DFT results

LaCu₂ZnHg (F222, orthorhombic) by optB88-vdW (remark: doubtful: it includes the strain energy of another functional's geometry) → formation energy referenced to the I4/mmm phases of LaCu₂Zn₂ and LaCu₂Hg₂ 8.004 meV per atom